Task: estimate the MACE-MPA-0 (machine-learned potential) result for monoclinic In4Ga6ScAlN12 (space group Cm).
Answer: volume 13.2 Å³ per atom

Q: What does AM05 give for Ge substituting for Si in ZnSiSb2 (space group R3m) (1 in 13) (remark: doubtful: it includes the strain energy of another functional's geometry)?
A: The substitution energy is -0.27 eV.

Q: What does DFT (PBEsol) give for trigonal Rb2PdC2(11-20) (space group P-3m1) (slab thickness = 8.0 Å)?
A: The electron affinity is 1.83 eV.

Task: estimate the r2SCAN meta-GGA result for tetragonal ordered Zn0.5Cd0.5O(110) (space group P4/mmm) (slab thickness = 4.5 Å).
Answer: mean distance to the nearest neighbour 2.135 Å, distance between the film's outermost nuclei 2.445 Å and shortest distance between two atoms 2.006 Å

Task: estimate the DFT (PBEsol) result for B27 titanium monosilicide(100) (slab thickness = 9.7 Å).
Answer: work function 3.02 eV

Q: What does DFT (PBE) give for SnSi2GeO8 (space group Pmmm)?
A: The electron effective mass is 0.26 electron masses.

Q: What does DFT (PBE) give for a film with its surfaces parallel to the (110) planes of AgPb (roughly 13 Å in thickness, outermost Ag sites occupied by Hg)?
A: The work function is 4.10 eV.

Q: What does PBEsol+D3(BJ) give for rhombohedral ordered CaSe0.5Te0.5 (space group R-3m)?
A: The theoretical band gap is 1.48 eV.

Q: What does DFT (PBEsol) give for a neutral Sb-on-Bi antisite (site 2 of 3) in a sheet of Bi3SbTe6 (20-atom cell) (remark: doubtful)?
A: The theoretical widest gap near the Fermi level is 0.711 eV.

Q: What does DFT-LDA give for cubic Ti4C3N (space group Pm-3m)?
A: The transverse speed of sound in a polycrystal is 6.476 km/s and the elastic Debye temperature is 1006 K.

Q: What does PET-OMat-S (machine-learned potential) give for trigonal Ga2AsBi (space group P3m1)?
A: The formation energy is -0.08 eV per atom.

Q: What does rSCAN give for orthorhombic GaAl2AsSb2(010) (space group Imm2) (slab thickness = 6.4 Å)?
A: The ionization energy is 5.23 eV.